DFT results

Crystal & Symmetry & Case & Theory & Remark & Result \\
\hline
V2O3(OH)2 & C2/m & (20-1) surface, ending in half a plane of O over H, from the bulk band edges & r2SCAN+U+rVV10 & - & ionization potential (IP) 6.69 eV \\
GaN & - & Sn$_{\mathrm{i}}$ migration, 4+ charge state & r2SCAN meta-GGA & In r2SCAN a form with the displaced host atom further from the guest, or the host further rearranged, lies up to 0.5 eV below the lowest compact form & migration barrier in the (0 0 1) plane 2.00 eV; 3D migration energy E$_m$ (upper bound) 2.48 eV \\
zinc-blende BN & - & Ar$_{\mathrm{i}}$ migration, neutral charge state & RPA+ on HSE06's orbitals & this method missed its lab check & migration energy for three-dimensional diffusion 1.22 eV \\
ZnTe & F-43m & Ta on Zn's site & HSE06 hybrid DFT & - & ZPL position for hole capture by a center of charge 0 1.68 eV; relaxation energy for hole capture in charge state 0 0.24 eV; mean phonon energy ħω for hole capture at q = 0 16 meV; lower bound on the electron–phonon coupling strength (Huang–Rhys S) for hole capture at defect charge 0 15.3; classical barrier for nonradiative hole capture in charge state 0 2.16 eV; luminescence peak if a centre of charge 0 captures a hole radiatively 1.44 eV \\
antiperovskite Pt$_3$SrP & - & - & r2SCAN meta-GGA & - & density of states at the Fermi energy including spin-orbit interaction 0.46 per eV per atom \\
RbNa2BO3 & Pmmn & interstitial O & HSE06 hybrid DFT & further charges may be stable & ε(0/−) − E$_v$ 2.48 eV; E$_c$ − ε(0/−) 2.37 eV; ε(−/2−) − E$_v$ 3.31 eV; E$_c$ − ε(−/2−) 1.54 eV \\
YRhO3 & Pnma & (010) surface, ending in half a plane of Rh over O, from the bulk band edges & r2SCAN meta-GGA & - & ionization potential (IP) 6.02 eV \\
cubic Laves phase Zn$_2$Hf (100) & - & Hf termination above 2 Zn & r2SCAN meta-GGA & - & electron work function 3.34 eV \\
cubic Laves phase Co$_2$Hf (110) & - & half a layer of Co termination above HfCo & r2SCAN meta-GGA & - & electron work function 4.11 eV \\
delta-GaSe & P6$_3$mc, No. 186 & V$_{\mathrm{Se}}$ center, 2b position, fractional coordinates 1/3, 2/3, 0.61 & r2SCAN+rVV10 with HSE06 band edges & - & ε(0/−) − E$_v$ 1.04 eV; E$_c$ − ε(0/−) 0.82 eV; ε(−/2−) − E$_v$ 1.25 eV; E$_c$ − ε(−/2−) 0.61 eV \\
rhombohedral YOF & - & P$_{\mathrm{i}}$ migration, 1- charge state & HSE06 hybrid DFT & this method missed its lab check & migration energy for three-dimensional diffusion 1.15 eV \\
Be$_{12}$Nb (110) & I4/mmm, No. 139 & half a layer of Be termination above 2 Be and 2 Be & r2SCAN meta-GGA & - & surface relaxation Δz of the outer Be atoms (relative to the slab center, outward positive) -0.09 angstrom \\
Ge3SeS2 & P21/m & (10-2) surface, ending in Ge over GeS & r2SCAN+rVV10 & - & half the trace of the surface stress tensor (tensile positive) 0.3 N/m \\
β-Si$_3$N$_4$ & - & migration of the P$_{\mathrm{N}}$–V$_{\mathrm{N}}$ pair, 1+ charge state & HSE06 hybrid DFT & At the highest saddle the closed shell isn't the lowest electronic state; this method missed its lab check & barrier height for migration in the [0 0 1] direction 4.95 eV \\
Hf$_3$Si$_2$ & P4/mbm, No. 127 & dilute B$_{\mathrm{Si}}$ center & r2SCAN meta-GGA & - & solution energy E$_{sol}$ at solute saturation 1.30 eV; solute relaxation volume -8.2 Å³ per solute atom \\
ordered GeTe$_{0.5}$Se$_{0.5}$ & R3m, No. 160 & V$_{\mathrm{Ge}}$ center, 3a position (0, 0, 0.17), optimal growth conditions for forming this defect & r2SCAN+rVV10 with HSE06 band edges & - & formation energy in the 0 charge state with the Fermi level at the valence band maximum -0.08 eV; formation energy in the -1 charge state with the Fermi level at the valence band maximum -0.07 eV; formation energy in the -2 charge state with the Fermi level at the valence band maximum -0.03 eV \\
Zn$_2$Sc (0001) & P6$_3$/mmc, No. 194 & half a layer of Sc termination above 3 Zn & r2SCAN meta-GGA & - & electron work function 3.06 eV \\
Sr$_2$Sc$_2$B$_4$O$_{11}$ & P$\bar{1}$, No. 2 & Eu$_{\mathrm{Sr}}$ center, at the chemical potential limit most favorable to the defect & r2SCAN with HSE06 band edges & - & formation energy in the +1 charge state with the Fermi level at the valence band maximum -2.88 eV; formation energy in the 0 charge state with the Fermi level at the valence band maximum 0.01 eV \\
cubic pyrochlore Y$_2$Ge$_2$O$_7$ & - & Y$_{\mathrm{i}}$ center & r2SCAN with HSE06 band edges & further charges may be stable & ZPL position for hole capture by a center of charge +2 3.11 eV; relaxation energy for hole capture in charge state +2 0.53 eV; luminescence peak if a centre of charge +2 captures a hole radiatively 2.58 eV; PL FWHM (300 K, hole capture, initial charge +2) 0.60 eV \\
Cr$_2$ZnTe$_4$ (111) & Fd$\bar{3}$m, No. 227 & half a layer of Cr termination above Zn & r2SCAN+rVV10 & - & electron work function 4.71 eV \\
RuTaAs & F$\bar{4}$3m, No. 216 & Sn$_{\mathrm{As}}$ center, at the chemical potential limit most favorable to the defect & r2SCAN with HSE06 band edges & - & formation energy in the 0 charge state with the Fermi level at the valence band maximum 1.33 eV; formation energy in the -1 charge state with the Fermi level at the valence band maximum 1.34 eV \\
ordered BeSnAs$_{1.5}$P$_{0.5}$ (11$\bar{1}$) & C2, No. 5 & As termination above Be, from the bulk band edges & r2SCAN meta-GGA & - & EA 4.09 eV \\
orthorhombic CoMnGe & - & isolated As solute atom & r2SCAN meta-GGA & it replaces Ge; with a chemical potential of 0.0 eV for the replaced atom & dissolution energy from the elemental solute -0.25 eV \\
TaCrAlO$_6$ (110) & P4$_2$nm, No. 102 & 3 O termination above Al$_2$Cr$_2$Ta$_2$O$_6$ & r2SCAN meta-GGA & - & surface formation energy 0.86 J/m² \\
CdRbBr$_3$ (001) & Pnma, No. 62 & Br termination above Cd & r2SCAN+rVV10 & - & energy of occupied surface states above the valence band maximum 0.26 eV; half the trace of the surface stress tensor (tensile positive) 0.6 N/m \\
Ba2Cu2CoO2S2 & I4/mmm & (101) surface, ending in S over Cu and, on the other side, ending in CoO over S & r2SCAN meta-GGA & - & surface energy γ̄ (mean of top and bottom surfaces) 0.75 J/m²; unoccupied surface-state depth (E$_c$ − E$_{ss}$) 0.36 eV; mean direction-averaged surface stress (tensile positive) 1.1 N/m \\
BeZnTe$_2$ & Pmn2$_1$, No. 31 & V$_{\mathrm{Zn}}$ center, at the chemical potential limit most favorable to the defect & r2SCAN+rVV10 with HSE06 band edges & further charges may be stable & formation energy in the -1 charge state with the Fermi level at the valence band maximum 2.01 eV; formation energy in the -2 charge state with the Fermi level at the valence band maximum 2.60 eV \\
CoScSi (101) & Pnma, No. 62 & ScSi termination above Sc & r2SCAN meta-GGA & - & electron work function 3.35 eV \\
MgBa$_3$GeN$_4$ (011) & Pnna, No. 52 & half a layer of MgN$_2$ termination above Ba, from the bulk band edges & HSE06 hybrid DFT & - & ionization potential (IP) 2.95 eV \\
FeNb$_4$P (110) & P4/mcc, No. 124 & 2 Nb termination above Nb & r2SCAN meta-GGA & - & electron work function 3.99 eV \\
BaTl2 & P63/mmc & (10-10) surface, ending in half a plane of Ba over Tl & r2SCAN meta-GGA & - & electron work function 2.53 eV \\
SrBiS2F & P4/nmm & F vacancy & r2SCAN+rVV10 with HSE06 band edges & By its imaginary polar vibration the perfect crystal would distort at 0 K, and these numbers are for the undistorted form & ε(+/0) − E$_v$ 1.22 eV; E$_c$ − ε(+/0) 0.00 eV \\